CsCl-type ZnRh(210) surface; DFT-r2SCAN; surface energy γ: 2.10 J m-2
NbICl3(011) surface [Immm]; r2SCAN+rVV10; surface energy γ: 0.11 J m-2
CrGaNiO4(112) surface [P4122]; r2SCAN+U; surface energy γ: 1.98 J m-2
RuHf6Sb2(21-30) surface [P-62m]; DFT-r2SCAN; surface energy γ: 1.67 J m-2
Hf5ScSi4(100) surface [P4/m]; DFT-r2SCAN; surface energy γ: 1.95 J m-2
Sr3(AsO4)2 [R-3m], (11-20) surface; DFT-r2SCAN; surface energy γ: 0.78 J m-2
ZnCd2(331) surface [Fm-3m]; DFT-r2SCAN; surface energy γ: 0.69 J m-2
Sc3TaRu4 [I4/mmm], (213) surface; DFT-r2SCAN; surface energy γ: 2.52 J m-2
NdNa3Br6(10-11) surface [R3]; r2SCAN+rVV10; surface energy γ: 0.33 J m-2
RbSr2BiO5 [Immm], (011) surface; r2SCAN+rVV10; surface energy γ: 0.80 J m-2
CuAlTeS [Cc], (20-1) surface; r2SCAN+rVV10; surface energy γ: 0.60 J m-2
Ir2CsP2(001) surface [I4/mmm]; DFT-r2SCAN; surface energy γ: 0.34 J m-2
Ba2GeTe2Se2 [P21/m], (011) surface; r2SCAN+rVV10; surface energy γ: 0.38 J m-2
GaNi2Dy6(110) surface [Immm], non-spin-polarized; DFT-r2SCAN; surface energy γ: 1.15 J m-2
SnZrO4(11-1) surface [P2/c]; r2SCAN+rVV10; surface energy γ: 1.53 J m-2
ordered Mg0.75Cd0.25S(331) surface [P-43m]; r2SCAN+rVV10; surface energy γ: 0.90 J m-2
GaMnCuS3(51-2) surface [Cm]; DFT-r2SCAN; surface energy γ: 0.57 J m-2
Ag2GeTe3(100) surface [Cmc21]; r2SCAN+rVV10; surface energy γ: 0.27 J m-2
Sr2SiS4(10-1) surface [P21/m]; r2SCAN+rVV10; surface energy γ: 0.43 J m-2
DyRb2P5O15(010) surface [Cc]; DFT-r2SCAN; surface energy γ: 0.72 J m-2
SnIn2ZnP4(101) surface [I-42m]; r2SCAN+rVV10; surface energy γ: 0.97 J m-2
AlHg2CuS4(101) surface [I-42m]; DFT-r2SCAN; surface energy γ: 0.33 J m-2
Ni5Fe2Zr2(001) surface [C2/m]; DFT-r2SCAN; surface energy γ: 2.15 J m-2
ordered Ga0.25Al0.75As(331) surface [P-43m]; DFT-r2SCAN (remark: may be polar); surface energy γ: 1.04 J m-2